LDA gives ScAl2CNO (R-3m) a formation energy per atom of -1.85 eV/atom.
SCAN predicts that Cu2CdSnS2Se2 (Fmm2) (remark: doubtful: it includes the strain energy of another functional's geometry) has a formation energy per atom of -0.45 eV/atom.
optB88-vdW predicts that Cd3Zn2S4Te (Imm2) (remark: doubtful: it includes the strain energy of another functional's geometry) has a formation energy per atom of -0.71 eV/atom.
HSE06 gives cubic LaZnCu₄ (F-43m, cubic) a formation energy per atom of -0.19 eV/atom.
MS2 predicts that tetragonal Mg₃YZn₄ (P4/mmm, tetragonal) (remark: doubtful: it includes the strain energy of another functional's geometry) has a formation energy per atom of -0.17 eV/atom.
HSE06 gives tetragonal TaNbCu₃Ti₃ (P4mm, tetragonal) a formation energy per atom of 0.10 eV/atom.
r²SCAN gives tetragonal AgGaSnS₄ (I-4, tetragonal) a formation energy per atom of -0.57 eV/atom.
LDA predicts that rhombohedral Na₂CaPbBr₆ (R3, rhombohedral) (remark: doubtful: it includes the strain energy of another functional's geometry) has a formation energy per atom of -1.73 eV/atom.
GGA-PBEsol predicts that cubic Cs₆OTe₂ (Fm-3m, cubic) has a formation energy per atom of -1.09 eV/atom.
MACE-MPA-0 (machine-learned potential) predicts that tetragonal SrGaTlS₄ (P4/nbm, tetragonal) has a formation energy per atom of -0.84 eV/atom.
r²SCAN gives orthorhombic In₂AlSb₃ (C222₁, orthorhombic) a formation energy per atom of -0.25 eV/atom.
LDA gives tetragonal CsMgAgTe₂ (I-4m2, tetragonal) a formation energy per atom of -0.84 eV/atom.
r²SCAN+rVV10 predicts that rhombohedral GeSn₈C (R3m, rhombohedral) has a formation energy per atom of 0.38 eV/atom.
GGA-PBEsol gives orthorhombic LiY₂O₃H (Immm, orthorhombic) a formation energy per atom of -2.68 eV/atom.
vdW-DF3-opt2 predicts that orthorhombic ZnBiP (I2₁2₁2₁, orthorhombic) (remark: doubtful: it includes the strain energy of another functional's geometry) has a formation energy per atom of 0.05 eV/atom.
r²SCAN predicts that tetragonal CsKRb₂Mg₄As₄ (I4mm, tetragonal) has a formation energy per atom of -0.83 eV/atom.
MS-PBEl predicts that trigonal Nb₃MoS₅Se₃ (P3m1, trigonal) (remark: doubtful: it includes the strain energy of another functional's geometry) has a formation energy per atom of -0.84 eV/atom.
SevenNet-l3i5 (machine-learned potential) gives tetragonal Lu₂AsO₂ (I4/mmm, tetragonal) a formation energy per atom of -2.75 eV/atom.
HSE06 predicts that tetragonal Y₂HfO₃ (I4/mmm, tetragonal) has a formation energy per atom of -2.51 eV/atom.
MACE-MPA-0 (machine-learned potential) gives triclinic Cd₃HgZn₂Se₆ (P1, triclinic) a formation energy per atom of -0.59 eV/atom.
LDA gives monoclinic KPS (P2₁/m, monoclinic) a formation energy per atom of -0.77 eV/atom.
GGA-PBEsol predicts that trigonal NaLiV₂S₄ (P-3m1, trigonal) has a formation energy per atom of -1.20 eV/atom.
r²SCAN+SOC gives rhombohedral InGa₃N₂As₂ (R3m, rhombohedral) a formation energy per atom of -0.02 eV/atom.
GGA-PBEsol gives monoclinic Cs₂BaCd₂O₄ (C2/m, monoclinic) a formation energy per atom of -1.48 eV/atom.